Computed values

Cu on Hf's site in monoclinic HfO2 (space group P21/c) (net spin 2 μB at charge -1 and 1 μB at charge -2, in a metastable form at charge -1) was studied in DD-r2SCAN (remark: the host also self-traps holes; such values missed their lab check), where its vertical photoluminescence energy for hole capture at charge -2 equals 0.51 eV and its vertical photoionization energy for hole emission from charge state -1 equals 3.27 eV.
Within HSE06, vanadium in an interstitial position in diamond cubic silicon (space group Fd-3m) (net spin 4 μB at charge +1 and 5 μB at charge 0) (remark: the spin is unsure; this level is far from its measurements; such energies were too low in their lab check) is found to have a photon energy of vertical emission on electron capture at charge +1, if radiative of 0.13 eV, a vertical optical ionization energy, electron to the conduction band, initial charge state 0 of 0.19 eV, a vertical photoluminescence energy for hole capture at charge 0 of 0.95 eV and a vertical photoionization energy for hole emission from charge state +1 of 1.01 eV.
Interstitial C in β-Si3N4 (space group P63/m) (net spin 1 μB at charge -3 and 0 μB at charge -4, in a metastable form at charge -3) was studied in HSE06 (remark: one charge is never the lowest (negative U); the same atoms are lower as another defect; an unsure charge correction; such energies were too low in their lab check), where its photon energy of vertical emission on electron capture at charge -3, if radiative equals 0.25 eV, its vertical optical ionization energy, electron to the conduction band, initial charge state -4 equals 3.02 eV, its vertical photoluminescence energy for hole capture at charge -4 equals 2.75 eV and its vertical photoionization energy for hole emission from charge state -3 equals 5.52 eV.
The complex formed by substitutional arsenic on the silicon site and a vacancy on the oxygen sublattice in quartz (silica) (space group P3221) (net spin 1 μB at charge +2 and 0 μB at charge +1, in a metastable form at charge +1) was studied in HISS (remark: it has rearranged away from the named sites; an unsure charge correction; such values missed their lab check), where its photon energy of vertical emission on electron capture at charge +2, if radiative equals 5.83 eV, its vertical optical ionization energy, electron to the conduction band, initial charge state +1 equals 8.61 eV, its vertical photoluminescence energy for hole capture at charge +1 equals 0.36 eV and its vertical photoionization energy for hole emission from charge state +2 equals 3.14 eV.
As on Si's site next to a vacancy of C in 4H-SiC (space group P63mc) (on the hexagonal site of C and the hexagonal site of Si, net spin 0 μB at charge +1 and 1 μB at charge 0) was studied in DD-r2SCAN (remark: such values missed their lab check), where its photon energy of vertical emission on electron capture at charge +1, if radiative equals 0.76 eV, its vertical optical ionization energy, electron to the conduction band, initial charge state 0 equals 1.93 eV, its vertical photoluminescence energy for hole capture at charge 0 equals 1.58 eV and its vertical photoionization energy for hole emission from charge state +1 equals 2.74 eV.
Within r²SCAN, substitutional tungsten on the zirconium site in m-zirconia (net spin 0 μB at charge +2 and 1 μB at charge +1) (remark: such energies were too low in their lab check) is found to have a photon energy of vertical emission on electron capture at charge +2, if radiative of 0.96 eV and a vertical optical ionization energy, electron to the conduction band, initial charge state +1 of 2.59 eV.